crystal & symmetry & theory & average volume per atom [Å3/atom] \\
\hline
hexagonal La₂Ru₂I & P6₃/mmc & r²SCAN+rVV10 & 29 \\
orthorhombic LaNiGa₂Ge & Imm2 & DFT-r2SCAN & 18 \\